Simulation summary

Calculations on *CH<sub>3</sub>CCH<sub>2</sub> → *CH<sub>3</sub>CCH + *H on the Co/Si-terminated CoSi(100) facet with harmonic transition-state theory on optB88-vdW//rev-vdW-DF2 (remark: the same calculation in rev-vdW-DF2 missed its lab check on barriers) yield a decadic logarithm of the forward rate coefficient in s⁻¹ at 200 °C of 1.2, a decadic logarithm of the forward rate coefficient in s⁻¹ at 300 °C of 3.3, a decadic logarithm of the forward rate coefficient in s⁻¹ at 400 °C of 4.8 and a log10 of the reverse rate constant in s⁻¹ at 300 °C, per site at unit coverages of 8.4.
With ωB97M(2)//PBE0-D3(BJ), we obtain for the gas-phase reaction [Al(iPr)3]2 → 2 Al(iPr)3 a heat of dissociation at 298 K of 82.7 kJ mol⁻¹.